At the PBEsol on rescaled r2SCAN geometries level, the interstitial-substitutional B-F pair (F on the Cu site) in Cu (Fm-3m, #225) (supercell, N_sites = 108) (remark: not checked against measurements; the lone B has another site of nearly the same energy; the interaction reaches far, so further shells and periodic images may matter) shows a binding energy (of the most stable configuration found, positive if they attract) of 1.094 eV.
According to r2SCAN meta-GGA, the Ti-B pair (Ti on Al's site and interstitial B) in Al (Fm-3m) (108-site supercell, 4.46 Å apart, sharing 1 host neighbour, B beside 6 Al) (remark: not checked against measurements; the interaction reaches far, so further shells and periodic images may matter; may not be converged with the k-mesh) has a binding energy (positive if they attract) of 0.112 eV.